Calculated properties

Q: What does CCSD(T)-corrected RPA+rSE//r2SCAN+rVV10 give for HfCl4 adsorbed on Si(111), with one H on each top Si atom (coverage 0.87 per nm², intact) (remark: not checked against measurements)?
A: The adsorption energy (negative if bound) is -0.39 eV.

Q: What does r2SCAN+rVV10 give for GeH4 on chlorinated monoclinic HfO2(-111) with 2.3 terminal and 6.9 bridging Cl per nm² (undissociated, 0.76 molecules/nm²) (remark: not checked against measurements)?
A: The adsorption energy (negative if bound) is -0.19 eV.

Q: What does RPA@PBEsol//r2SCAN+rVV10 give for SiH3(NMe2) adsorbed on α-cristobalite SiO2(101) with 4.9 single silanols per nm² (undissociated, 0.61 molecules/nm²) (remark: not checked against measurements)?
A: The adsorption energy (negative if bound) is -0.59 eV.

Q: What does rev-vdW-DF2//r2SCAN+rVV10 give for HF adsorbed on a fluorinated α-Al2O3(0001) surface bearing 5.1 terminal F/nm² and 5.1 bridging F/nm² (undissociated, 0.73 molecules/nm²) (remark: not checked against measurements; a bond of the surface opens)?
A: The adsorption energy (negative if bound) is -0.71 eV.

Task: estimate the RPBE//rev-vdW-DF2 result for HN(CH3)2 adsorbed on Ru(10-11) (remark: the same calculation in rev-vdW-DF2 missed its lab check).
Answer: adsorption energy (negative if bound) -0.60 eV and formation energy (against CH4(g), NH3(g) and H2(g)) 1.59 eV

Q: What does optB88-vdW//rev-vdW-DF2 give for Mo(111) with adsorbed CH2CO (remark: the same calculation in rev-vdW-DF2 missed its lab check)?
A: The adsorption energy (negative if bound) is -2.69 eV and the formation energy (against CH4(g), H2O(g) and H2(g)) is 1.09 eV.